Simulation summary

| Compound | System | Functional | Remark | Result |
|---|---|---|---|---|
| bare W(110) | reaction C5H14NSi* + H2O → SiMe3(NMe2) + OH* at a full inhibitor layer of (dimethylamino)trimethylsilane (bound by SiMe3(NMe2) → SiC5H14N* + ½ H2; 2.0 per nm²), 1.48 nm² cell, gas at 10 Pa | transition-state theory on rev-vdW-DF2//r2SCAN+rVV10 | r2SCAN+rVV10 missed its lab check on layers' densities and losses | activation energy for reaction out of the adsorbed state from the Arrhenius equation at 250 °C 0.41 eV; log10 of the forward rate constant from the adsorbed state (s⁻¹) at 250 °C 7.6; log kb (base 10, backward reaction, s⁻¹) at 250 °C 4.1; Arrhenius activation energy for product desorption into the gas phase at 250 °C 0.85 eV; log10 of the rate coefficient for desorption of the gaseous product in s⁻¹ at 250 °C 11.2; base-10 logarithm of the reactive sticking coefficient, 250 °C -6.7 |
| amorphous Si3N4 film surface with NH2 and NH site densities of 4.3 and 4.3 nm⁻², respectively | reaction [C5H7O2]* + Mo(cht)(CO)3 → [C5H7O2]Mo(cht)(CO)2* + CO (Mo(cht)(CO)3 = tricarbonyl(cycloheptatriene)molybdenum) at a full inhibitor layer of acetylacetone (enol) (bound by Hacac + NH2* → C5H7O2* + NH3; 3.4 per nm²), less one molecule per cell,, lateral cell area 1.16 nm², under 10 Pa of gas | transition-state theory on optB88-vdW//r2SCAN+rVV10 | not checked against measurements; an unconfirmed saddle; its edge-sharing tetrahedra may be unusually reactive; one patch of a glass that a learned potential made; the slab has a lower form; with estimated vibrations | activation energy for reaction out of the adsorbed state from the Arrhenius equation at 250 °C 1.56 eV; log10 of the forward rate constant from the adsorbed state (s⁻¹) at 250 °C -1.7; log kb (base 10, backward reaction, s⁻¹) at 250 °C 8.5; base-10 logarithm of the reactive sticking coefficient, 250 °C -10.6 |
| SiOCH, modeled as methylated amorphous SiO2 with 2.8 Si-CH3 and 1.4 OH per nm² | reaction OctSH → C8H17S* + H* (by S-H scission, opening one of the surface's Si-O bonds; OctSH = 1-octanethiol), lateral cell area 2.90 nm², under 10 Pa of gas | transition-state theory on rev-vdW-DF2//r2SCAN+rVV10 | this method missed its lab check on sticking probabilities; one patch of a glass that a learned potential made; the slab may have a lower form | activation energy for reaction out of the adsorbed state from the Arrhenius equation at 250 °C 1.36 eV; log10 of the forward rate constant from the adsorbed state (s⁻¹) at 250 °C -0.8; log kb (base 10, backward reaction, s⁻¹) at 250 °C 5.0; log10 of the site-normalised forward rate (s⁻¹) at 250 °C, reverse step neglected -8.2 |
| clean Ru(0001) surface | reaction HfCp(NMe2)3 → C11H22HfN3* + H* (by C-H scission; HfCp(NMe2)3 = (cyclopentadienyl)tris(dimethylamido)hafnium) at a full inhibitor layer of 1,2,4-triazole (bound by triazole → C2H3N3*; 3.8 per nm²), lateral cell area 1.57 nm², under 10 Pa of gas | transition-state theory on r2SCAN+rVV10 | not checked against measurements; with estimated vibrations | activation energy for reaction out of the adsorbed state from the Arrhenius equation at 250 °C 0.87 eV; log10 of the frequency factor for reaction of the adsorbed molecule in s⁻¹ at 250 °C 8.4; log10 of the forward rate constant from the adsorbed state (s⁻¹) at 250 °C -0.1; log kb (base 10, backward reaction, s⁻¹) at 250 °C 11.0; base-10 logarithm of the reactive sticking coefficient, 250 °C -10.8 |
| TiN(111) fully covered by NH groups sitting where the next N atoms would be | reaction N-H* + Hf(NMe2)4 → N-Hf(NMe2)3* + HNMe2 (Hf(NMe2)4 = tetrakis(dimethylamido)hafnium), lateral cell area 0.93 nm², under 10 Pa of gas | transition-state theory on r2SCAN+rVV10 | this method missed its lab check on sticking probabilities; crowded by its periodic images | activation energy for reaction out of the adsorbed state from the Arrhenius equation at 250 °C 0.62 eV; log10 of the frequency factor for reaction of the adsorbed molecule in s⁻¹ at 250 °C 10.7; log10 of the forward rate constant from the adsorbed state (s⁻¹) at 250 °C 4.7; base-10 logarithm of the reactive sticking coefficient, 250 °C -7.5 |